Calculated properties

- NpNiB4 [Pbam]: DFT-PBEsol formation energy -0.38 eV per atom